Calculated properties

| Compound | Space group | Theory | Result |
|---|---|---|---|
| rhombohedral Sr4TaO6 | R-3c | r2SCAN | density 6.15 g/cm³; cohesive energy 5.92 eV/atom |
| HfMn6Sn6 | P6/mmm | r2SCAN | density 8.34 g/cm³; energy above competing phases 13 meV/atom; cohesive energy 3.58 eV/atom; states at Fermi level 0.77 per eV per atom |
| triclinic Ag11V4O16 | P1 | r²SCAN+U | density 6.00 g/cm³; energy above competing phases 14 meV/atom; states at Fermi level 0.32 per eV per atom |
| Mo7Sb8S14 | P3 | r²SCAN+rVV10 | density 4.92 g/cm³; energy above competing phases 43 meV/atom; cohesive energy 4.38 eV/atom |
| CuNbWO6 | R3 | r²SCAN+U | density 6.70 g/cm³; energy above competing phases 44 meV/atom |
| hexagonal Zr5Te6 | P63/mmc | r²SCAN+rVV10 | density 7.20 g/cm³; energy above competing phases 43 meV/atom; cohesive energy 5.12 eV/atom; states at Fermi level 0.56 per eV per atom |
| tetragonal Nb2ReAu | P4/nmm | r2SCAN | density 13.95 g/cm³; cohesive energy 6.15 eV/atom; states at Fermi level 0.572 per eV per atom |
| tetragonal Nb2MnCo5B2 | P4/mbm | r2SCAN | density 8.44 g/cm³; energy above competing phases 33 meV/atom; cohesive energy 5.56 eV/atom; states at Fermi level 0.41 per eV per atom |
| triclinic La7NiThTa7O32 | P1 | r²SCANh | density 7.90 g/cm³ |
| BaPbTe2 | R-3m | r²SCAN+rVV10 | density 6.44 g/cm³; energy above competing phases 33 meV/atom; cohesive energy 3.85 eV/atom |
| monoclinic Ag4CdGe2S7 | Cc | r2SCAN | density 4.78 g/cm³; energy above competing phases 4 meV/atom; cohesive energy 3.31 eV/atom |
| tetragonal Y4Te4I | I4/m | r2SCAN | density 5.73 g/cm³; energy above competing phases 43 meV/atom; cohesive energy 4.55 eV/atom; states at Fermi level 0.41 per eV per atom |